{"formula": "Cd4TeSe3", "sg": "Pmm2", "xc": "r2SCAN+rVV10", "rms displacement at 298 K (Cd, a) [Å]": 0.151, "rms displacement at 298 K (Cd, b) [Å]": 0.151, "rms displacement at 298 K (Cd, c) [Å]": 0.157, "rms displacement at 298 K (Te, a) [Å]": 0.136, "rms displacement at 298 K (Te, b) [Å]": 0.132, "rms displacement at 298 K (Te, c) [Å]": 0.139}
{"formula": "Sn3Se2S2", "sg": "C2/m", "xc": "r2SCAN+rVV10", "mean on site force constant (Sn) [N/m]": 105, "mean on site force constant (Se) [N/m]": 101, "mean on site force constant (S) [N/m]": 104}
{"formula": "KMgBO3", "sg": "P213", "case": "electrons", "xc": "HSE06 + spin-orbit coupling", "Seebeck coefficient at 900 K (doping 1e+18 per cm³) [μV/K]": -555, "Seebeck coefficient at 900 K (doping 1e+19 per cm³) [μV/K]": -358, "Seebeck coefficient at 900 K (doping 1e+20 per cm³) [μV/K]": -173}
{"formula": "RbEu(SO4)2", "sg": "C2/c", "case": "at a temperature of 300 K", "xc": "DFT-r2SCAN", "lattice thermal conductivity [W/(m K)]": 1.2, "isotopically pure lattice thermal conductivity [W/(m K)]": 1.2, "lattice thermal conductivity in 100 nm grains [W/(m K)]": 1.0, "lattice thermal diffusivity [mm²/s]": 0.60, "isochoric heat capacity [MJ/(m³ K)]": 1.97, "heat capacity weighted anharmonic linewidth percent of frequency": 2.8}
{"formula": "TlYTe2", "sg": "R-3m", "case": "at 300 K", "xc": "r2SCAN+rVV10", "cubic forces at classical thermal displacements percent of harmonic": 22, "four phonon percent of heat carrying phonons scattering": 17, "tunnelling percent of conductivity": 6}
{"formula": "Ca2YSbO6", "sg": "Pc", "case": "at 300 K", "xc": "DFT-r2SCAN", "lattice thermal conductivity (a) [W/(m K)]": 1.4, "lattice thermal conductivity (b) [W/(m K)]": 1.6, "lattice thermal conductivity (c) [W/(m K)]": 1.5}
{"formula": "lithium gold sulfide LiAuS", "sg": "Fddd", "case": "at a temperature of 300 K", "xc": "DFT-r2SCAN", "lattice thermal conductivity [W/(m K)]": 1.7, "isotopically pure lattice thermal conductivity [W/(m K)]": 1.7, "lattice thermal conductivity in 100 nm grains [W/(m K)]": 1.4, "lattice thermal diffusivity [mm²/s]": 0.86, "isochoric heat capacity [MJ/(m³ K)]": 1.98, "heat capacity weighted anharmonic linewidth percent of frequency": 5.1}
{"formula": "double perovskite Ba2ScSbO6", "xc": "DFT-r2SCAN", "rms displacement along one axis at 0 K (Ba) [Å]": 0.034, "rms displacement along one axis at 0 K (Sc) [Å]": 0.039, "rms displacement along one axis at 0 K (Sb) [Å]": 0.027, "rms displacement along one axis at 0 K (O) [Å]": 0.058}
{"formula": "Mn2AsO6", "sg": "P321", "xc": "r2SCAN+U", "remark": "has imaginary modes", "most imaginary phonon frequency [cm-1]": -36}
{"formula": "NdMnO3", "sg": "Pnma", "xc": "r2SCAN+U", "nearest neighbours (Mn–O) [Å]": 1.92, "nearest neighbours (Nd–O) [Å]": 2.37}
{"formula": "trirutile ZnSb2O6", "xc": "DFT-r2SCAN", "rms displacement along one axis at 298 K (Zn) [Å]": 0.074, "rms displacement along one axis at 298 K (Sb) [Å]": 0.052, "rms displacement along one axis at 298 K (O) [Å]": 0.074}
{"formula": "Zr-Al compound Zr3Al2", "sg": "P42/mnm", "xc": "DFT-r2SCAN", "superconducting gap [meV]": 1.3, "gap spread [%]": 67, "London penetration depth [nm]": 100, "coherence length [nm]": 18, "Sommerfeld coefficient with phonon enhancement [mJ/(K² mol of formula units)]": 28, "states of both spins at Fermi level [per eV per atom]": 1.19}
{"formula": "copper gallium chromium sulfide CuGaCr4S8", "sg": "F-43m", "case": "at a temperature of 300 K", "xc": "DFT-r2SCAN", "median free path (heat carriers) [nm]": 200, "median speed (heat carriers) [km/s]": 3.2, "median lifetime (heat carriers) [ps]": 60}
{"formula": "Ba2MnGe2O7", "sg": "P-421m", "xc": "r2SCAN+U and HSE06", "elastic constant (C11) [GPa]": 121, "elastic constant (C12) [GPa]": 66.8, "elastic constant (C13) [GPa]": 54.7, "elastic constant (C33) [GPa]": 114, "elastic constant (C44) [GPa]": 31.5, "elastic constant (C66) [GPa]": 35.9}
{"formula": "KAl(BH4)4", "sg": "Fddd", "case": "electrons", "xc": "HSE06 + spin-orbit coupling", "Seebeck coefficient at 600 K (doping 1e+18 per cm³) [μV/K]": -713, "Seebeck coefficient at 600 K (doping 1e+19 per cm³) [μV/K]": -514, "Seebeck coefficient at 600 K (doping 1e+20 per cm³) [μV/K]": -318, "Seebeck coefficient at 600 K (doping 1e+21 per cm³) [μV/K]": -134}
{"formula": "AgMgPO4", "sg": "I-4", "xc": "DFT-r2SCAN", "remark": "signs depend on the cell's orientation", "piezoelectric strain coefficient (d14) [pC/N]": -8.4, "piezoelectric strain coefficient (d15) [pC/N]": 0.5, "piezoelectric strain coefficient (d31) [pC/N]": 3.0, "piezoelectric strain coefficient (d36) [pC/N]": -13.1}
{"formula": "calcium tungsten oxide CaWO4", "sg": "P2/c", "xc": "DFT-r2SCAN", "formation energy [eV/atom]": -2.8, "experimental value": "CaWO4 (I41/a): formation enthalpy = -2.8 eV/atom (298 K)"}
{"formula": "scandium rhodium carbide Sc3RhC4", "sg": "Immm", "xc": "DFT-r2SCAN", "highest mode slope [cm-1/GPa]": 3.7, "highest mode Gruneisen parameter": 0.62, "least Gruneisen parameter of modes from 50 cm-1": 0.61, "bulk modulus [GPa]": 187}
{"formula": "barium iridium tantalum oxide Ba2IrTaO6", "sg": "Fm-3m", "xc": "DFT-r2SCAN", "highest polar longitudinal frequency [cm-1]": 712}
{"formula": "MgFeV(P2O7)2", "sg": "P1", "xc": "r2SCAN+U and HSE06", "electronic permittivity": 2.86, "ionic permittivity": 4.50, "refractive index": 1.69, "birefringence": 0.082, "reflectance below the gap": 0.066, "electronic polarisability [Å³ per formula unit]": 23.7}
{"formula": "LaTeO4F", "sg": "C2/m", "xc": "DFT-r2SCAN", "mean on site force constant (La) [N/m]": 199, "mean on site force constant (Te) [N/m]": 857, "mean on site force constant (O) [N/m]": 227, "mean on site force constant (F) [N/m]": 79}
{"formula": "sodium titanium oxide Na4TiO4", "sg": "P-1", "case": "electrons", "xc": "r2SCAN + spin-orbit coupling", "Seebeck coefficient at 900 K (doping 1e+18 per cm³) [μV/K]": -576, "Seebeck coefficient at 900 K (doping 1e+19 per cm³) [μV/K]": -379, "Seebeck coefficient at 900 K (doping 1e+20 per cm³) [μV/K]": -191}
{"formula": "Cu2ZnGeSe2S2", "sg": "Pmn21", "case": "at 300 K", "xc": "DFT-r2SCAN", "frequency below which heat is carried (50%) [cm-1]": 33, "frequency below which heat is carried (90%) [cm-1]": 64}
{"formula": "SrAg2SiSeS3", "sg": "P1", "xc": "DFT-r2SCAN", "remark": "signs depend on the cell's orientation", "Pockels coefficient (r22) [pm/V]": 2.23, "Pockels coefficient (r11) [pm/V]": 1.94, "Pockels coefficient (r53) [pm/V]": -1.88, "Pockels coefficient (r32) [pm/V]": -1.82, "Pockels coefficient (r43) [pm/V]": -1.60, "Pockels coefficient (r21) [pm/V]": -1.27}
{"formula": "NiPtF6", "sg": "R-3", "case": "at 600 K", "xc": "r2SCAN+U", "frequency below which heat is carried (50%) [cm-1]": 61, "frequency below which heat is carried (90%) [cm-1]": 169}
{"formula": "cadmium beryllium telluride Cd3BeTe4", "sg": "P-43m", "case": "at a temperature of 300 K", "xc": "r2SCAN+rVV10", "cubic forces at classical thermal displacements percent of harmonic": 22, "four phonon percent of heat carrying phonons scattering": 22, "tunnelling percent of conductivity": 2}
{"formula": "α-AgCuPO4", "case": "at a temperature of 300 K", "xc": "DFT-r2SCAN", "cubic forces at classical thermal displacements percent of harmonic": 15, "four phonon percent of heat carrying phonons scattering": 18, "tunnelling percent of conductivity": 41}
{"formula": "scandium gallium sulfide ScGaS3", "sg": "Pnma", "case": "at a temperature of 300 K", "xc": "DFT-r2SCAN", "lattice thermal conductivity within one 100 nm grain (a) [W/(m K)]": 2.1, "lattice thermal conductivity within one 100 nm grain (b) [W/(m K)]": 9.7, "lattice thermal conductivity within one 100 nm grain (c) [W/(m K)]": 2.6}
{"formula": "zinc manganese tungsten oxide ZnMnWO6", "sg": "P42nm", "xc": "r2SCAN+U", "rms displacement at 298 K (O, c) [Å]": 0.068, "rms displacement at 298 K (O, perpendicular to c) [Å]": 0.074}
{"formula": "yttrium tungsten oxide Y2WO6", "sg": "P42/mnm", "case": "at a temperature of 300 K", "xc": "DFT-r2SCAN", "frequency below which heat is carried (50%) [cm-1]": 64, "frequency below which heat is carried (90%) [cm-1]": 184}
{"formula": "Ga2GeO5", "sg": "Pnnm", "case": "electrons", "xc": "HSE06 + spin-orbit coupling", "Seebeck coefficient at 300 K (doping 1e+18 per cm³) [μV/K]": -348, "Seebeck coefficient at 300 K (doping 1e+19 per cm³) [μV/K]": -164, "Seebeck coefficient at 300 K (doping 1e+20 per cm³) [μV/K]": -46}
{"formula": "Cu2CdGeTeS3", "sg": "Cm", "case": "holes", "xc": "r2SCAN + spin-orbit coupling", "remark": "The undoped crystal's own electrons and holes change the coefficient by 10 μV/K or more up to 10¹⁸ per cm³ at 600 K and up to 10¹⁹ at 900 K, and the second set's often at heavier doping and lower temperature too. Those values, of which some even have their sign reversed, hang on the gap, and on giving electrons and holes the same relaxation time. r2SCAN usually makes a gap too narrow. HSE06 gives these bands a gap of 1.17 eV", "highest power factor over relaxation time (300 K) [×10¹⁰ W/(m K² s)]": 16, "highest power factor over relaxation time (600 K) [×10¹⁰ W/(m K² s)]": 43, "highest power factor over relaxation time (900 K) [×10¹⁰ W/(m K² s)]": 65}